Computed values

## CsTi₁₅B₂₄Sb₆ [P3̄1m]
r2SCAN+rVV10 results
density: 5.21 g/cm^3
signed distance to the hull of all other phases (positive above): 56 meV/atom
cohesive energy Ec: 6.21 eV per atom
DOS(EF): 0.25 per eV per atom

## ZnBeSe₂ [Pna2₁]
r2SCAN+rVV10 results
density: 4.93 g/cm^3
signed distance to the hull of all other phases (positive above): 12 meV/atom
cohesive energy Ec: 3.62 eV per atom

## Ga2Mo3O12 [R-3]
DFT (r2SCAN) results
density: 3.70 g/cm^3
signed distance to the hull of all other phases (positive above): -5 meV/atom
cohesive energy Ec: 5.41 eV per atom

## Ba₂AuO₃ [Cmcm]
r2SCAN+rVV10 results
density: 7.90 g/cm^3
signed distance to the hull of all other phases (positive above): -11 meV/atom
cohesive energy Ec: 4.93 eV per atom

## IrB [Cmcm]
DFT-PBEsol results
density: 15.15 g/cm^3
signed distance to the hull of all other phases (positive above): 22 meV/atom
DOS(EF): 0.11 per eV per atom

## Mg₅PtV₁₂O₃₆ [C2/m], no spin
DFT (r2SCAN) results
density: 4.18 g/cm^3
cohesive energy Ec: 5.74 eV per atom

## AgAu₂ [Immm]
DFT (r2SCAN) results
density: 15.93 g/cm^3
signed distance to the hull of all other phases (positive above): 4 meV/atom
cohesive energy Ec: 3.30 eV per atom
DOS(EF): 0.25 per eV per atom

## CaPbS₂ [I4₁/amd]
r2SCAN+rVV10 results
density: 5.24 g/cm^3
signed distance to the hull of all other phases (positive above): 19 meV/atom
cohesive energy Ec: 4.43 eV per atom

## SbO(AsO₄) [P4/n]
r2SCAN+rVV10 results
density: 5.69 g/cm^3
signed distance to the hull of all other phases (positive above): 22 meV/atom
cohesive energy Ec: 4.28 eV per atom

## Al13O9 [Pmc21]
r2SCAN+rVV10 results
density: 3.05 g/cm^3
signed distance to the hull of all other phases (positive above): 105 meV/atom
cohesive energy Ec: 5.57 eV per atom
DOS(EF): 0.11 per eV per atom

## PtGeTe [Pca2₁]
r2SCAN+rVV10 results
density: 10.61 g/cm^3
signed distance to the hull of all other phases (positive above): 9 meV/atom
cohesive energy Ec: 4.73 eV per atom

## BiGeSe₂I [C2/m]
r2SCAN+D4 results
density: 6.17 g/cm^3
signed distance to the hull of all other phases (positive above): 67 meV/atom

## CaNbGa4S [P4/nmm]
DFT (r2SCAN) results
density: 5.66 g/cm^3
signed distance to the hull of all other phases (positive above): 185 meV/atom
cohesive energy Ec: 3.98 eV per atom
DOS(EF): 0.23 per eV per atom

## Sc₅As₂S [Pnma]
DFT (r2SCAN) results
density: 4.46 g/cm^3
signed distance to the hull of all other phases (positive above): 8 meV/atom
cohesive energy Ec: 4.96 eV per atom
DOS(EF): 0.62 per eV per atom

## NbPd₂ [I4/mmm]
DFT (r2SCAN) results
density: 10.64 g/cm^3
signed distance to the hull of all other phases (positive above): 47 meV/atom
cohesive energy Ec: 5.27 eV per atom
DOS(EF): 0.57 per eV per atom

## RuOsP [Pnma]
DFT (r2SCAN) results
density: 13.38 g/cm^3
signed distance to the hull of all other phases (positive above): 244 meV/atom
cohesive energy Ec: 6.11 eV per atom
DOS(EF): 0.52 per eV per atom

## Ti₂Ta₁₈Hg₃Cd [P4mm]
DFT (r2SCAN) results
density: 15.29 g/cm^3
signed distance to the hull of all other phases (positive above): 57 meV/atom
cohesive energy Ec: 6.43 eV per atom
DOS(EF): 0.85 per eV per atom

## FrRb11(OCN)11(SCN) [P1]
r2SCANh results
density: 3.06 g/cm^3
signed distance to the hull of all other phases (positive above): 46 meV/atom

## Li₉Co₈Al₁₉ [P3̄1m]
DFT (r2SCAN) results
density: 3.84 g/cm^3
signed distance to the hull of all other phases (positive above): 56 meV/atom
cohesive energy Ec: 3.64 eV per atom
DOS(EF): 0.42 per eV per atom

## Ba₄La₃Ge₁₃ [Cmcm]
DFT (r2SCAN) results
density: 5.94 g/cm^3
cohesive energy Ec: 4.18 eV per atom
DOS(EF): 0.321 per eV per atom

## Ba2Ca2LaFe5O13 [Ima2]
r2SCAN+U results
density: 5.37 g/cm^3
signed distance to the hull of all other phases (positive above): 9 meV/atom

## zinc blende AlP
r2SCAN+rVV10 results
density: 2.36 g/cm^3
signed distance to the hull of all other phases (positive above): -562 meV/atom
cohesive energy Ec: 4.39 eV per atom
measured: density = 2.4 g/cm³ (cubic, 300 K), cohesive energy = 4.26 eV per atom

## MgIn₂GeN₄ [I4̄2m]
DFT (r2SCAN) results
density: 5.84 g/cm^3
signed distance to the hull of all other phases (positive above): 40 meV/atom
cohesive energy Ec: 4.07 eV per atom

## ordered Ge₁₃Te₁.₅Se₀.₅ [Pm]
r2SCAN+rVV10 results
density: 5.38 g/cm^3
signed distance to the hull of all other phases (positive above): 45 meV/atom
cohesive energy Ec: 3.85 eV per atom

## Ni₆Al₂C [Fm3̄m]
DFT (r2SCAN) results
density: 7.32 g/cm^3
signed distance to the hull of all other phases (positive above): 20 meV/atom
cohesive energy Ec: 5.10 eV per atom
DOS(EF): 0.77 per eV per atom

## Mo₇Se₈ [P1̄]
DFT (r2SCAN) results
density: 6.83 g/cm^3
signed distance to the hull of all other phases (positive above): 54 meV/atom
cohesive energy Ec: 4.52 eV per atom
DOS(EF): 0.36 per eV per atom

## MgGa₂Te₄ [I4̄]
DFT (r2SCAN) results
density: 4.89 g/cm^3
signed distance to the hull of all other phases (positive above): -7 meV/atom
cohesive energy Ec: 2.95 eV per atom

## TiW₂N₄ [P3̄m1]
DFT (r2SCAN) results
density: 10.19 g/cm^3
signed distance to the hull of all other phases (positive above): 342 meV/atom
cohesive energy Ec: 6.30 eV per atom
DOS(EF): 0.32 per eV per atom

## Tl₂Sc₆Sb₃Te₆ [P3̄1m]
DFT-PBEsol results
density: 6.06 g/cm^3
signed distance to the hull of all other phases (positive above): 23 meV/atom
DOS(EF): 0.16 per eV per atom

## In₃Ga₃As₂Se₆ [P2]
r2SCAN+rVV10 results
density: 5.21 g/cm^3
signed distance to the hull of all other phases (positive above): 33 meV/atom
cohesive energy Ec: 3.39 eV per atom

## WFe₄₂Ge₁₃As₂ [I4mm]
DFT (r2SCAN) results
density: 8.35 g/cm^3
signed distance to the hull of all other phases (positive above): 27 meV/atom
cohesive energy Ec: 4.53 eV per atom
DOS(EF): 0.40 per eV per atom

## TlBa₂LaHf₄O₁₂ [Pm]
DFT (r2SCAN) results
density: 8.88 g/cm^3
signed distance to the hull of all other phases (positive above): 42 meV/atom
cohesive energy Ec: 6.94 eV per atom